{"compound": "α-AlF3(11-20)", "system": "reaction Al* + PMe3(g) → Al(PMe3)* at a top Al atom (originally bonded to 5 F), 1.39 nm² cell", "method": "RPBE//r2SCAN+rVV10", "remark": "not checked against measurements", "reaction energy of the ligand's uptake [eV]": -0.74}
{"compound": "amorphous HfO2 with 6.7 F per nm²", "system": "reaction Hf(acac)3* + F* + Hacac(g) → Hf(acac)4* + HF(g) at a top Hf atom (originally bonded to 5 F and 1 O), 1.19 nm² cell", "method": "r2SCAN+rVV10", "remark": "not checked against measurements; a state may be metastable; crowded by its periodic images; one patch of a glass that a learned potential made; the surface is metastable, as it has a lower form", "reaction energy of the ligand's uptake [eV]": 0.26}
{"compound": "a-Al2O3 surface, no adsorbates", "system": "reaction Al* + Hacac(g) → Al(acac)* + H* (on O) at a top Al atom (originally bonded to 3 O), 1.11 nm² surface cell", "method": "ωB97M-V//r2SCAN+rVV10", "remark": "not checked against measurements; one patch of a glass that a learned potential made", "reaction energy of the ligand's uptake [eV]": -3.22}